{"compound": "Zr3PtS4Se4", "space_group": "P3m1, no. 156", "method": "revTPSS", "calculated bandgap energy [eV]": 0.6}
{"compound": "aluminum tetraoxycarbide (Al4CO4)", "space_group": "Cmc2_1, no. 36", "method": "HISS", "calculated lowest direct bandgap [eV]": 5.997}
{"compound": "beryllium telluride (BeTe)", "space_group": "P4_2/mnm, no. 136", "lab value": "BeTe (F-43m): refractive index 2.65 (at 589 nm); BeTe (zinc blende, F-43m): electronic permittivity 7 (298 K, infrared reflection)", "method": "r²SCAN+D3(BJ)", "mean high-frequency relative permittivity": 6.566, "directionally averaged long-wavelength refractive index": 2.562, "extraordinary minus ordinary refractive index": -0.050}
{"compound": "Ga5Al3TeSe7", "space_group": "P3m1", "system": "-1.5% biaxial strain in the (0001) plane", "method": "PET-OMat-S+D3(BJ) (machine-learned potential)", "V/N [Å3/atom]": 25}
{"compound": "Sr2AlFeO6", "space_group": "Fm-3m, no. 225", "method": "DFT-HSE06", "remark": "not the ground state", "magnetization M [μB per atom]": 0.3}
{"compound": "Pd3TeS3Se2", "space_group": "Cm, no. 8", "method": "HSE06+D3(BJ)", "formation enthalpy [eV per atom]": -0.3}
{"compound": "YOs2GeAs", "space_group": "I4mm", "method": "DFT-PBEsol", "lowest zone-centre optic mode frequency (negative when imaginary) [cm⁻¹]": 107.4}
{"compound": "SrMg3S4", "space_group": "Cmmm, no. 65", "method": "BEEF-vdW", "compression modulus [GPa]": 65}
{"compound": "Zr2Pd2LiAg", "space_group": "Amm2", "method": "DFT-r2SCAN", "V/N [Å3/atom]": 18}
{"compound": "CaP2", "space_group": "P2_1/m, no. 11", "system": "in the CaAs2 lattice", "method": "MS0", "density of states N(E) averaged over approximately EF ± 0.2 eV [states/eV per atom]": 0.231}
{"compound": "orthorhombic Cu2GeSe3", "space_group": "Imm2", "system": "+1% biaxial strain in the (010) plane", "method": "PET-OMat-S (machine-learned potential)", "lowest zone-centre optic mode frequency (negative when imaginary) [cm⁻¹]": 54.60}
{"compound": "Cs4AuBr3", "space_group": "Cmmm", "method": "DFT-PBEsol", "V/N [Å3/atom]": 46}
{"compound": "Cu2GaAlTe4", "space_group": "I-4, no. 82", "method": "DFT-HSE06", "remark": "doubtful: it includes the strain energy of another functional's geometry", "formation enthalpy [eV per atom]": -0.5}
{"compound": "ordered GaAs0.5Sb0.5", "space_group": "P3m1, no. 156", "system": "2 GPa", "lab value": "GaAs0.5Sb0.5 (alloy, F-43m) at ambient pressure: band gap 0.81 eV", "method": "DFT-HSE06", "calculated lowest direct bandgap [eV]": 0.264}
{"compound": "Ba2ZrTiS6", "space_group": "Fm-3m", "method": "DFT-r2SCAN", "remark": "doubtful: the gap is so narrow that the bands may be inverted", "harmonic average of the effective mass of holes over crystal directions [m0]": 0.586}
{"compound": "Bi3S3O2", "space_group": "I4/mmm, no. 139", "system": "-3% axial strain in the [100] direction", "method": "rVV10", "total energy per atom referenced to zero strain [meV per atom]": 5.591, "uniaxial stress (+ tensile, − compressive) [GPa]": -2.760}
{"compound": "CaAgI2Br", "space_group": "C2, no. 5", "method": "DFT-HSE06", "calculated bandgap energy [eV]": 3.4}
{"compound": "NbRh2Cu", "space_group": "P4/mmm, no. 123", "method": "LDA (VWN)", "density of states N(E) averaged over approximately EF ± 0.2 eV [states/eV per atom]": 0.244, "mean Fermi velocity ⟨vF⟩ [10⁵ m/s]": 4.876}
{"compound": "Hf2Pb", "space_group": "I4/mmm, no. 139", "method": "r²SCAN+SOC", "V/N [Å3/atom]": 22}
{"compound": "Ti4IrAu", "space_group": "P4/mmm, no. 123", "method": "DFT-r2SCAN", "remark": "without LO-TO splitting", "maximum zone-center phonon frequency (no LO-TO splitting) [cm⁻¹]": 342}
{"compound": "rock-salt indium phosphide", "system": "biaxially strained by -0.5% in the (110) plane", "method": "TASK", "density of states N(E) averaged over approximately EF ± 0.2 eV [states/eV per atom]": 0.467, "mean Fermi velocity ⟨vF⟩ [10⁵ m/s]": 7.102}
{"compound": "InAl3As2Sb2", "space_group": "Cm, no. 8", "method": "DFT-r2SCAN", "formation enthalpy [eV per atom]": -0.4}
{"compound": "Cu2CoCrO4", "space_group": "C2/m, no. 12", "method": "DFT-r2SCAN", "remark": "doubtful", "electron effective mass m* [m0]": 1.02}
{"compound": "ordered RbCl0.25Br0.75", "space_group": "Pm-3m, no. 221", "method": "DD-r²SCANH", "calculated lowest direct bandgap [eV]": 7.724}
{"compound": "In3NbTe2", "space_group": "I4/mmm, no. 139", "method": "DFT-r2SCAN", "remark": "without LO-TO splitting", "maximum zone-center phonon frequency (no LO-TO splitting) [cm⁻¹]": 235}
{"compound": "Sn3PbCl4I4", "space_group": "P1, no. 1", "method": "r²SCAN+rVV10", "highest zone-center phonon frequency of the computed cell [cm⁻¹]": 219.7, "mixing enthalpy with respect to C2/m PbClI and C2/m SnClI [meV per atom]": 0.743}
{"compound": "KCuSe", "space_group": "P-6m2, no. 187", "method": "SevenNet-l3i5 (machine-learned potential)", "formation enthalpy [eV per atom]": -0.7}
{"compound": "LaCu2BiO2Se2", "space_group": "P4mm, no. 99", "method": "AM05", "lowest zone-centre optic mode frequency (negative when imaginary) [cm⁻¹]": 52.66}
{"compound": "Pd5SnP", "space_group": "P4/mmm", "method": "DFT (LDA)", "density of states N(E) averaged over approximately EF ± 0.2 eV [states/eV per atom]": 0.453}
{"compound": "Zr2VB4", "space_group": "Immm", "system": "-1.2% biaxial strain in the (001) plane", "method": "r²SCAN+rVV10", "density of states N(E) averaged over approximately EF ± 0.2 eV [states/eV per atom]": 0.389, "total energy per atom referenced to zero strain [meV per atom]": 3.979, "mean in-plane stress σ∥ (positive = tensile) [GPa]": -4.791}
{"compound": "TaPdS2", "space_group": "P-6m2, no. 187", "method": "DFT-PBEsol", "calculated density [g/cm³]": 8.504, "average nearest-neighbour interatomic distance [Å]": 2.313, "unit cell dimension a [Å]": 3.203, "c [Å]": 7.724, "mean distance between the tantalum site and the 6 closest atoms [Å]": 2.440}
{"compound": "WRh5Al4", "space_group": "P4/mmm", "method": "DFT-PBEsol", "formation enthalpy [eV per atom]": -0.9}